Computed values

optB88-vdW//rev-vdW-DF2 run on reaction AlH2(Me-amd)* → AlH(Me-amd)* + H* on Al/Rh-terminated RhAl(110), Me-amd: N,N'-dimethylacetamidinate (remark: this method puts whole depositions too far uphill) finished: reaction energy for separately adsorbed reactants and products = -0.04 eV
HISS run on F_O in amorphous In-Ga-Zn-O (In:Ga:Zn = 4:2:3), Fermi level at the conduction band edge, reference states ½F2 and ½O2, oxygen site with original nearest neighbors Zn (1.94 Å) and In (2.12, 2.24, 2.28 Å) (remark: a learned potential made the glass; not checked against measurements; one site in one model) finished: defect formation energy, q = +1 = -0.80 eV, defect formation energy, q = -1 = -0.53 eV
PBE0-D3(BJ) run on gaseous SbH finished: dipole moment = 0.19 D, E_HOMO = -6.46 eV, computed HOMO/LUMO gap, ΔE_H-L = 3.59 eV, zero-point energy (ZPE) = 11.6 kJ/mol, molar entropy under standard conditions of pressure, 298 K = 212 J/(mol K), wavenumber of the strongest IR-active mode in the harmonic approximation = 1936 cm⁻¹
DD-r2SCAN + one-dimensional multiphonon theory with HSE06 coupling run on wurtzite GaN (P63mc), Tc on Ga's site, net spin 1 μB at charge +1 and 0 μB at charge 0 (remark: other routes probably dominate; depends on where the coupling is taken; such values missed their lab check badly, and real capture can be far faster) finished: σ_n (direct multiphonon, 300 K, q = +1) = 3.9e-18 cm²
r2SCAN+rVV10 run on unsupported 5-cation-layer HfO2 (111) slab cleaved from the monoclinic P21/c phase, both in-plane lattice parameters strained by -1.5%, bare faces (remark: not checked against measurements) finished: cation sublattice layer spacing L1–L2 (L1 at the surface, both faces averaged) = 2.843 Å, cation sublattice layer spacing L2–L3 (L1 at the surface, both faces averaged) = 2.852 Å
B2GP-PLYP-D3(BJ)//ωB97X-D3(BJ) run on gaseous dmap, name: 1-dimethylamino-2-propoxyl radical (remark: not checked against measurements) finished: ionisation energy (vertical) = 8.08 eV, first adiabatic ionization energy (cation relaxes to a rearranged structure) = 4.64 eV, VEA = 1.64 eV, vertical electron detachment energy of the anion = 2.12 eV
RPBE at r2SCAN's lattice run on alpha-Al2O3, C-O pair (C_{Al}–O_{i}), charge +1, C1 symmetry, local vibrational mode: the highest of 4, mainly a stretch of O-C (remark: its lab check passed, but had no case like this) finished: harm. freq. = 1101 cm⁻¹
ωB97M(2)//PBE0-D3(BJ) run on gas-phase reaction VOBr3 → VOBr2 + Br finished: ΔH_diss(298 K) of the bond = 298.3 kJ/mol
r2SCAN-D4//PBE0-D3(BJ) run on gas-phase reaction Cu(hfac)2(NMe3) → Cu(hfac)2 + NMe3, hfac: hexafluoroacetylacetonato (remark: this method missed its lab check) finished: ΔH_diss(298 K) of the bond = 74.7 kJ/mol
RPBE//rev-vdW-DF2 run on cyclic adsorbate cyclo[CH2CHCHCHCHCH] on a Ru(0001) slab (remark: the same calculation in rev-vdW-DF2 missed its lab check) finished: formation energy referenced to gas-phase CH4 and H2 = 6.37 eV
scalar-relativistic r2SCAN run on scandium–zirconium neutral-atom pair in isolation, classical trajectories on the repulsive branch of the lowest potential curve found, at the stated c.m. energy (remark: not checked against measurements) finished: σ_m at 100 eV = 4.01 Å², σ_m at 300 eV = 2.47 Å², σ_m at 1000 eV = 1.30 Å², σ_m at 3000 eV = 0.634 Å²
DFT (r2SCAN) run on O-deficient site (V_O) with 2 H added, close to the a-HfO2/a-InGaZnO4 interface, at a depth of 0.0 Å in amorphous HfO2 from interface 1 (remark: one site in one model; includes a wider rearrangement of the stack; a lower structure may be missing; the passivant doesn't stay bonded at the defect; its depth differs with its charge; not checked against measurements) finished: energy required to remove 2 H as free atoms, with E_F at the VBM of amorphous InGaZnO4 = 9.30 eV, passivation energy gain relative to 2 free H atoms (positive = bound), for a midgap Fermi level in a-InGaZnO4 = 7.79 eV, total binding energy with respect to 2 isolated H atoms (positive = stable), Fermi level at the a-InGaZnO4 conduction band edge = 6.28 eV
HISS run on H interstitial near the Si(001) interface with Al2O3, 7.9 Å into the Si from interface 2, the lower (001) face of Si against Al2O3, bonded to 2 Si at charge +1, bonded to 1 Si at charge -1 (remark: one site in one model; the same calculation in HSE06 missed its lab check) finished: E(+1/-1) − E_V, with E_V of Si = 1.05 eV
LAK on r2SCAN geometries run on a-In–Ga–Zn–O with cation ratio In:Ga:Zn = 1:2:1, O atom (bonded to 3 Ga; 2.90 Å from the defect) at an O vacancy (charge +2; the missing O was bonded to 3 Ga; nearest metals Ga at 2.5 Å, Ga at 2.6 Å, Ga at 2.8 Å, Zn at 3.5 Å and Ga at 3.6 Å) (remark: such values missed their lab check; a learned potential made the glass; includes a lasting rearrangement of the glass) finished: nuclear quadrupole coupling constant C_Q of ¹⁷O = 4.99 MHz
r2SCAN+rVV10 run on COS adsorbed on bare TiN(100), coverage 0.86 per nm², intact finished: deformation energy of the surface = 0.69 eV, adsorbate deformation energy = 2.56 eV, adsorbate-slab interaction energy, excluding deformation energies = -4.77 eV, dispersion component of the adsorption energy from the nonlocal correlation functional = -0.30 eV, zero-point vibrational energy difference upon adsorption = 0.04 eV, highest harmonic wavenumber of the adsorbate = 1369 cm⁻¹
scalar-relativistic PBE0 run on an isolated pair of neutral Cd and Sn atoms, lowest electronic state found, spin-unrestricted (remark: unlike r2SCAN's) finished: net number of unpaired electrons at 0.5 Å = 2